Task: estimate the PBEsol ΔSCF on r2SCAN+rVV10 geometries result for a C atom (bonded to H and 2 C; one of 3 alike) of intact adsorbed pyridine on clean Si-Co-Si trilayer-terminated CoSi2(111) (coverage = 0.91/nm2) (remark: not checked against measurements).
Answer: core-level C 1s binding-energy shift (relative to C bonded to H and 2 C in gaseous pyridine, 1.39 and 1.39 Å from its heavy neighbours, after adding the adsorbate-free surface's work function) -0.61 eV

Task: estimate the PBEsol ΔSCF on r2SCAN+rVV10 geometries result for a C atom (in C2H7OSi; bonded to 3 H and Si; one of 2 alike) of the adsorbed product of the step O-SiMe2(NMe2)* + H2O → O-SiMe2(OH)* + HNMe2 (earlier: SiMe2(NMe2)2 binds at O-H and loses NMe2 as HNMe2) on α-cristobalite SiO2(101) surface with 4.9 single silanol groups per nm² (coverage = 0.61/nm2) (remark: not checked against measurements; the product may have lower forms).
Answer: C 1s core-level binding energy minus that of C bonded to 3 H and one Si in SiMe2(NMe2)2(g) 0.32 eV

Q: What does HSE06 ΔSCF on r2SCAN+rVV10 geometries give for a C atom (in C2H6, which has no bond to the surface; bonded to 3 H and C; one of 2 alike) of reacted AlMe3 (split into CH3Al (on F) and C2H6 (with no bond to the surface)) on HfO2(-111) (monoclinic, fluorinated, F coverage 18.3 nm⁻²) (coverage = 0.76/nm2) (remark: not checked against measurements; the surface is metastable, as it has a lower form; other products may be lower)?
A: The C 1s core-level shift (CLS) referenced to C coordinated by 3 H and Al in the free AlMe3 molecule is 1.32 eV.

Task: estimate the r2SCAN ΔSCF on r2SCAN+rVV10 geometries result for a C atom (in C2H6AlO3; bonded to 3 H and Al) of the adsorbed product of the step O-AlMe2* + O3 → O-AlMe(CH2-OOOH)* (earlier: AlMe3 monomer binds at O-H and loses Me as CH4) on hydroxylated α-Al2O3(0001) termination with 15.3 μ-OH/nm² (coverage = 0.73/nm2) (remark: not checked against measurements; the product may have lower forms).
Answer: C 1s core-level shift (CLS) referenced to C coordinated by 3 H and Al in the free AlMe3 molecule -2.01 eV, initial-state contribution to the C 1s core-level shift relative to C bonded to 3 H and Al in gas-phase AlMe3 -1.13 eV and final-state (screening) part of the C 1s shift (relative to C bonded to 3 H and Al in gaseous AlMe3) -0.88 eV

Q: What does PBEsol ΔSCF on r2SCAN+rVV10 geometries give for a C atom (bonded to 3 H and N; one of 3 alike) of intact adsorbed NMe3 on (111) surface of iridium with 25% of its fcc hollows occupied by oxygen in a 2×2 superstructure (coverage = 0.98/nm2) (remark: not checked against measurements)?
A: The core-level C 1s binding-energy shift (relative to C bonded to 3 H and N in gaseous NMe3, after adding the adsorbate-free surface's work function) is -0.50 eV.

Q: What does r2SCAN ΔSCF on r2SCAN+rVV10 geometries give for a C atom (bonded to 2 H, C and S) of intact adsorbed BuSH on bare Mo(110) (coverage 0.89 per nm²) (remark: not checked against measurements; at best metastable, as a reacted form is lower)?
A: The core-level C 1s binding-energy shift (relative to C bonded to 2 H, C and S in gaseous BuSH, after adding the adsorbate-free surface's work function) is -1.54 eV, the initial-state part of the C 1s shift (relative to C bonded to 2 H, C and S in gaseous BuSH, after adding the adsorbate-free surface's work function) is 1.26 eV and the final-state (screening) part of the C 1s shift (relative to C bonded to 2 H, C and S in gaseous BuSH, after adding the adsorbate-free surface's work function) is -2.80 eV.

Task: estimate the RPBE ΔSCF on r2SCAN+rVV10 geometries result for a C atom (in C9H15Pt; bonded to H, 2 C and Pt, and to Ru of the surface; C-C 1.46 to 1.48 Å, C-Pt 2.41 Å, C-surface Ru 2.32 Å; one of 2 alike) of the adsorbed product of the step Pt(MeCp)Me3 → C9H15Pt* + H* (Pt(MeCp)Me3 dissociates at a C-H bond of the ring's methyl) on bare Ru(0001) surface (coverage = 0.99/nm2) (remark: not checked against measurements; the product may have lower forms).
Answer: core-level C 1s binding-energy shift (relative to C bonded to H, 2 C and Pt in gaseous Pt(MeCp)Me3, 1.43, 1.43 and 2.33 Å from its heavy neighbours, after adding the adsorbate-free surface's work function) -0.04 eV

Task: estimate the HSE06 ΔSCF on r2SCAN+rVV10 geometries result for a C atom (in C10H10Ni; bonded to H and 2 C, and to Si of the surface; one of 2 alike) of reacted NiCp2 (inserted into a surface Si-Si bond) on Si(100)-(2×1), with one H on each dimer atom (coverage 0.85 per nm²) (remark: not checked against measurements; other products may be lower).
Answer: carbon 1s core-electron binding energy shift (ΔCEBE) from C bonded to 4 H in gaseous CH4 -1.86 eV